Computed values

| Compound | Symmetry | System | Functional | Remark | Calculated photodiode band gap [eV] |
|---|---|---|---|---|---|
| Al₄MgCaC₄ | P2/m | wavelength: 405, thickness: 400, diameter: 20, bias: 0.8, gap: HSE06, bands: semilocal, shift: -0.2 | HSE06, with a shift set by hand | with an input set by hand | 1.83 |
| Zn4Ga5Al3O16 | R-3m | wavelength: 213, thickness: 1000, diameter: 30, bias: 2, gap: G0W0, bands: semilocal | G0W0@r2SCAN, with r2SCAN's spin-orbit correction | - | 5.67 |
| PdPt2P6 | Pbca | - | HSE06, with r2SCAN's spin-orbit correction | - | 1.13 |
| SbAsSe₂S | P2₁/c | wavelength: 430, thickness: 500, diameter: 20, bias: 1.2, gap: HSE06, bands: semilocal | HSE06, with r2SCAN's spin-orbit correction | - | 1.82 |
| GaAlN2 | Pmn21 | wavelength: 248, thickness: 2000, diameter: 50, bias: 3, gap: HSE06, bands: semilocal | HSE06, with r2SCAN's spin-orbit correction | - | 4.30 |
| Sn₂ZnO₅ | Cmcm | wavelength: 355, thickness: 2000, diameter: 80, bias: 5, gap: HSE06, bands: semilocal, electron mobility: 20, permittivity: 40, shift: -0.38 | HSE06, with r2SCAN's spin-orbit correction and a shift set by hand | with an input set by hand | 2.44 |
| HgPbSe₂ | P3m1 | wavelength: 980, thickness: 1000, diameter: 20, bias: 1, gap: HSE06, bands: hse06 | HSE06, with r2SCAN's spin-orbit correction | - | 0.88 |
| GaLaGeO₅ | P-1 | - | HSE06, with r2SCAN's spin-orbit correction | - | 5.05 |
| In₃AsP₂ | Imm2 | wavelength: 670, thickness: 2000, diameter: 20, bias: 3, gap: HSE06, bands: semilocal, hole mobility: 500 | HSE06, with r2SCAN's spin-orbit correction | with an input set by hand | 0.93 |
| TiNF | P4/nmm | wavelength: 850, thickness: 1500, diameter: 30, bias: 3, gap: HSE06, bands: hse06 | HSE06, without spin-orbit coupling | - | 1.51 |
| BeZnO₂ | Pna2₁ | wavelength: 193, thickness: 1200, diameter: 40, bias: 3, gap: HSE06, bands: semilocal | HSE06, without spin-orbit coupling | - | 4.79 |
| InAl4BiSb4 | R3m | wavelength: 940, thickness: 800, diameter: 10, bias: 2.8, gap: HSE06, bands: hse06 | HSE06, with r2SCAN's spin-orbit correction | - | 0.96 |
| BiMgO3 | R3 | wavelength: 430, thickness: 400, diameter: 20, bias: 0.8, gap: HSE06, bands: semilocal | HSE06, with r2SCAN's spin-orbit correction | - | 2.17 |
| SnGaLaSrO₆ | P2₁ | wavelength: 248, thickness: 2000, diameter: 50, bias: 3, gap: HSE06, bands: semilocal, hole mobility: 10.6, shift: 0.28 | HSE06, with r2SCAN's spin-orbit correction and a shift set by hand | with an input set by hand | 4.67 |
| InSiSe3 | R-3 | wavelength: 470, thickness: 400, diameter: 20, bias: 0.8, gap: HSE06, bands: semilocal, shift: 0.32 | HSE06, with r2SCAN's spin-orbit correction and a shift set by hand | with an input set by hand | 1.99 |
| InGaSe3 | Cm | wavelength: 980, thickness: 1500, diameter: 20, bias: 2, gap: HSE06, bands: hse06, shift: -0.5 | HSE06, with r2SCAN's spin-orbit correction and a shift set by hand | with an input set by hand | 0.80 |
| Li2CuSb | F-43m | wavelength: 650, thickness: 1000, diameter: 30, bias: 2, gap: HSE06, bands: semilocal | HSE06, with r2SCAN's spin-orbit correction | - | 0.78 |
| CdSiO₃ | C2/c | wavelength: 248, thickness: 2000, diameter: 80, bias: 5, gap: HSE06, bands: semilocal | HSE06, with r2SCAN's spin-orbit correction | - | 4.45 |
| YSbO₄ | C2/c | wavelength: 193, thickness: 1000, diameter: 30, bias: 2, gap: HSE06, bands: semilocal | HSE06, with r2SCAN's spin-orbit correction | - | 4.13 |
| CdGeSe₃ | C222 | wavelength: 470, thickness: 500, diameter: 20, bias: 1.2, gap: HSE06, bands: semilocal | HSE06, with r2SCAN's spin-orbit correction | - | 1.81 |
| chalcopyrite SnMgP₂ | - | wavelength: 470, thickness: 500, diameter: 20, bias: 1.2, gap: HSE06, bands: semilocal | HSE06, with r2SCAN's spin-orbit correction | - | 2.09 |
| MgSnAsP | I212121 | wavelength: 470, thickness: 500, diameter: 20, bias: 1.2, gap: HSE06, bands: semilocal | HSE06, with r2SCAN's spin-orbit correction | - | 1.62 |
| hexagonal ZnS | - | wavelength: 355, thickness: 2000, diameter: 50, bias: 3, gap: HSE06, bands: semilocal | HSE06, without spin-orbit coupling | - | 3.53 |
| spinel MgIn2O4 | Fd-3m | wavelength: 266, thickness: 1200, diameter: 40, bias: 3, gap: HSE06, bands: semilocal | HSE06, with r2SCAN's spin-orbit correction | - | 3.54 |
| MgGe₂As₂Se₂ | R-3m | wavelength: 850, thickness: 1500, diameter: 30, bias: 3, gap: HSE06, bands: hse06 | HSE06, with r2SCAN's spin-orbit correction | - | 0.96 |
| IrPSe | Pca2₁ | wavelength: 430, thickness: 400, diameter: 20, bias: 0.8, gap: HSE06, bands: semilocal | HSE06, with r2SCAN's spin-orbit correction | - | 2.02 |
| BaGe₂PN₅ | P2₁2₁2₁ | wavelength: 205, thickness: 2000, diameter: 50, bias: 3, gap: HSE06, bands: semilocal | HSE06, with r2SCAN's spin-orbit correction | - | 3.83 |
| In₂Zn₄LiNaTe₈ | P-42m | wavelength: 470, thickness: 400, diameter: 20, bias: 0.8, gap: HSE06, bands: semilocal, shift: 0.39 | HSE06, with r2SCAN's spin-orbit correction and a shift set by hand | with an input set by hand | 2.10 |
| Zn₂BiBF₄ | I-4 | wavelength: 580, thickness: 600, diameter: 10, bias: 0.5, gap: HSE06, bands: semilocal | HSE06, with r2SCAN's spin-orbit correction | - | 1.76 |
| chalcopyrite CuBSe₂ | I-42d | wavelength: 355, thickness: 2000, diameter: 80, bias: 5, gap: HSE06, bands: semilocal | HSE06, with r2SCAN's spin-orbit correction | - | 2.36 |
| wurtzite GaAs | - | wavelength: 850, thickness: 600, diameter: 5, bias: 1.2, gap: HSE06, bands: hse06 | HSE06, with r2SCAN's spin-orbit correction | - | 1.24 |
| chalcopyrite GaInP₂ | - | wavelength: 470, thickness: 400, diameter: 20, bias: 0.8, gap: HSE06, bands: semilocal | HSE06, with r2SCAN's spin-orbit correction | - | 1.94 |